DFT results

AlHMe2 adsorbed on bare NiAl(110), coverage 1.08 per nm², intact by rev-vdW-DF2 (remark: partly dissociated, with a bond stretched by over 18%) → shortest H-Ni bond length between adsorbate and surface 1.55 Å
amorphous mixed oxide of indium, gallium and zinc in the atomic proportions 3:2:1, O atom (bonded to 3 In and 1 Ga; 3.24 Å from the defect) at an O vacancy holding one H (charge -1; as H on metal; the missing O was bonded to 3 In and 1 Ga; nearest metals Ga at 1.6 Å, In at 1.7 Å, In at 2.3 Å, In at 2.5 Å and Ga at 3.7 Å) by r2SCAN (remark: such values missed their lab check; a learned potential made the glass; it may ionize in a larger cell; metals trap two of the electrons, and in HSE06 such forms are almost never as stable as charge +1) → C_Q(¹⁷O) -2.08 MHz, electric-field-gradient (EFG) asymmetry η 0.87
Re at the Mo(110)/TiN(111) coincidence interface with N-terminated TiN, most stable site, one solute atom per 0.98 nm², matched at 14:13 surface cells, rotated by 0.8°, TiN strained by 0.2% and -2.7% by r2SCAN (remark: an idealized interface, with no sites tried inside the TiN) → shortest Re-Mo distance from the solute 2.68 Å, shortest Re-N distance from the solute 3.62 Å, Bader charge of the Re solute -0.78 e, V_Vor(Re solute) 15.8 Å³
amorphous mixed oxide of indium, gallium and zinc in the atomic proportions 2:1:1, Ga atom (neighbours O at 1.81, 1.81 and 1.85 Å; nearest metal Zn at 2.62 Å; 2.45 Å from the defect) with the most spin in its sphere at an O vacancy holding one H (charge 0; as H on metal; the missing O was bonded to 3 In and 1 Ga; nearest metals In at 1.8 Å, In at 2.4 Å, Ga at 2.5 Å, In at 3.5 Å and In at 3.6 Å) by r2SCAN (remark: a learned potential made the glass; this form is never the stable one in HSE06) → s-projected atomic spin population (PAW sphere) 0.052 electrons, p-projected spin density integrated over the atomic PAW sphere 0.089 electrons, net spin of d character in the atom's projector augmented-wave sphere 0.018 electrons